1. B₆As (space group R3̄m, rhombohedral), self-trapped hole (STH): r2SCAN (remark: no self-trapped carrier was found) self-trapping energy 0.00 eV